Ta2WCo9, film, in (0001) orientation,, about 12 Å thick ({111} on the underlying cubic axes), with Ru for the outermost Co | HSE06 hybrid DFT | theoretical band gap 0.00 eV
tetragonal La2Pd4AuAl3 (P-4m2), neutral aluminum antisite on the lanthanum site, 40-atom cell | HSE06 hybrid DFT | density of states within about 0.4 eV of the Fermi level 0.476 states/eV per atom